A neutral oxygen interstitial defect in In3 Sc12 Ti1 [P4/mmm] (32-atom supercell, referenced to the pure elements) was studied in GGA-PBEsol, where its formation energy E_f equals -6.37 eV.

ordered HgSi0.5Ge0.5O3 [R-3] was studied in GGA-PBEsol, where its photon energy at which the absorption coefficient reaches 10 μm⁻¹ equals 3.001 eV, its optical reflectance for 589 nm light equals 20.54 %, its refractive index at a wavelength of 589 nm equals 2.646, its imaginary refractive index (589 nm) equals 0.159, its refractive index at a wavelength of 193 nm equals 2.189 and its imaginary refractive index (193 nm) equals 0.871.

Mo10B4AsP [I422] was studied in r²SCAN, where its formation energy per atom equals -0.37 eV/atom.

Within r²SCAN, neutral antisite gallium on the palladium sublattice in Ca1 Ga2 Pd1 Pt1 [P4/nmm] (30-atom supercell, referenced to the pure elements) is found to have a formation energy E_f of 1.03 eV.

Within HSE, neutral antisite silicon on the palladium sublattice (site 1 of 3) in Mg1 Pd4 Si3 Sr2 [P-4m2] (40-atom supercell) is found to have a DOS near E_F (about ±0.4 eV) of 0.383 states/eV per atom.

Within r²SCAN, a neutral cobalt vacancy in Co1 Pd1 Pt1 V1 [I-4m2] (32-atom supercell) (remark: doubtful) is found to have a DOS near E_F (about ±0.4 eV) of 0.711 states/eV per atom, a spin polarization P close to the Fermi level of -54.24 %, a total spin magnetic moment of the cell of 0.205 Bohr magnetons and a largest local spin magnetic moment μ_spin of 1.937 Bohr magnetons.

Within r²SCAN, substitutional barium on the cesium site (8-fold site) in Cs2 Te3 [Cmc21] (25% Ba doping) is found to have an a-axis length of 8.827 angstrom, a lattice parameter b of 11.37 angstrom, a c-axis lattice parameter of 8.497 angstrom, an avg. dopant–NN distance (8 neighbors) of 3.772 angstrom and a per-atom volume change ΔV/V_0 of -9.492 %.

Within optB88-vdW, a neutral H interstitial in CsCdN3O6 [R3] (33-atom cell) is found to have a total spin magnetic moment of the cell of 1 Bohr magnetons and a largest local spin magnetic moment μ_spin of 0.544 Bohr magnetons.

A (010) slab of Ca1 F6 Mn1 [C2/m] (11.4 Å thin film) was studied in r2SCAN+rVV10, where its CBM depth below vacuum equals 6.01 eV.

A neutral Sn-on-Mg antisite (4-fold site) in Mg4SnSiO8 [C2/m] (28-atom cell, from the pure elements) was studied in r²SCAN, where its formation energy E_f equals 4.80 eV.

Within rVV10, a (110) slab of CsCl-type ScIr (13.5 Å thin film) (remark: doubtful: it includes the strain energy of another functional's geometry) is found to have a specific surface energy of 1.95 J/m2.

Ti5NbC3 [C2/m] was studied in r²SCAN, where its DOS near E_F (about ±0.4 eV) equals 0.559 states/eV per atom.

Within GGA-PBEsol, the (100) surface of Zr2VSi2 [P4/mbm] (6.6 Å film) is found to have a work function φ of 3.80 eV.

Within r²SCAN, the (100) surface of Cd4HgTe5 [I-4m2] (6.9 Å film) is found to have a CBM depth below vacuum of 3.82 eV.

A (110)-oriented film of As1 Sn3 Te2 (thickness t ≈ 12 Å (ordered-cell indices)) was studied in GGA-PBEsol, where its a-axis length equals 6.061 angstrom, its lattice parameter b equals 18.49 angstrom, its mean nearest-neighbour (NN) spacing equals 2.871 angstrom and its out-of-plane distance between the outermost atoms equals 9.521 angstrom.

Within HSE06+D3(BJ), a sheet of NbW3S8 [Pm] (1 layer) (remark: doubtful: it includes the strain energy of another functional's geometry) is found to have a formation energy per atom of -0.91 eV/atom.

Zn2GeSi2O8 [C2/m] was studied in HSE (remark: doubtful: it includes the strain energy of another functional's geometry), where its formation energy per atom equals -2.07 eV/atom.

A neutral sodium vacancy in ordered K0.5Na0.5AlSi [P4mm] (48-atom supercell, referenced to the pure elements) was studied in mBEEF (remark: doubtful: it includes the strain energy of another functional's geometry), where its formation energy E_f equals 0.92 eV.

A neutral antimony vacancy in Au1 In1 Sb1 [F-43m] (48-atom supercell, referenced to the pure elements) was studied in OFR2 (remark: doubtful: it includes the strain energy of another functional's geometry), where its formation energy E_f equals -0.30 eV.

Within HSE, a (010) slab of ordered Mg0.5Cd0.25Hg0.25Se [Cm] (8.6 Å thin film) is found to have an ionization energy of 6.48 eV.

A (100) slab of Mo5 Ta3 [I4mm] (11.2 Å thin film) was studied in r²SCAN, where its mean nearest-neighbour (NN) spacing equals 2.696 angstrom, its z_max − z_min of the slab's atomic positions equals 9.116 angstrom and its separation of the closest pair of atoms equals 2.643 angstrom.

F6 H1 Hg1 Li2 [C2/m] was studied in HSE, where its DOS near E_F (about ±0.4 eV) equals 0.208 states/eV per atom.

Within HISS, the (11-20) surface of PdNi5 [P-6m2] (6.3 Å film) is found to have a DOS near E_F (about ±0.2 eV) of 0.154 states/eV per atom, a spin polarization P close to the Fermi level of 14.87 % and a largest local spin magnetic moment μ_spin of 1.041 Bohr magnetons.

Within HSE12, a (11-20) slab of Ag4 Cu1 In1 [P3m1] (4.4 Å thin film) (remark: doubtful) is found to have a DOS near E_F (about ±0.2 eV) of 0.237 states/eV per atom.

A neutral selenium vacancy in Ga1 Li1 Se4 Zn2 [I-42m] (40-atom supercell) was studied in r²SCAN, where its average outward movement of the atoms coordinating the defect site equals -0.138 angstrom and its maximum host-atom displacement Δr_max equals 0.697 angstrom.

Within GGA-PBEsol, neutral antisite scandium on the iridium sublattice in In3 Ir2 Sc3 [P-62m] (24-atom supercell, referenced to the pure elements) is found to have a formation energy E_f of 1.89 eV.

Substitutional iron on the platinum site in Pt2 Sn3 [P63/mmc] (25% Fe doping) was studied in r²SCAN, where its DOS near E_F (about ±0.4 eV) equals 0.367 states/eV per atom, its spin polarization P close to the Fermi level equals -14.88 %, its total spin magnetic moment of the cell equals 2.344 Bohr magnetons and its largest local spin magnetic moment μ_spin equals 2.553 Bohr magnetons.

Within optB86b-vdW, Cu1 Ir1 Mg3 [Cmcm] (remark: doubtful: it includes the strain energy of another functional's geometry) is found to have a formation energy per atom of -0.22 eV/atom.

Within r²SCAN, Eu2Sn2O7 [Fd-3m] is found to have a DOS near E_F (about ±0.4 eV) of 0.189 states/eV per atom, a spin polarization P close to the Fermi level of 98.67 % and a largest local spin magnetic moment μ_spin of 5.904 Bohr magnetons.

ordered Ba1.5Ca0.5ZnNSb [Pm] was studied in MACE-MPA-0 (machine-learned potential), where its polycrystalline shear wave velocity equals 1.690 km s⁻¹ and its Debye temperature from elastic wave velocities equals 187.4 K.

A (110) slab of Ni2 Pd1 Sn4 [C2/m] (7.8 Å thin film) was studied in GGA-PBEsol, where its work function φ equals 4.55 eV.

ScRh2Pt [P4/mmm] was studied in HSE, where its B_0 equals 214 GPa.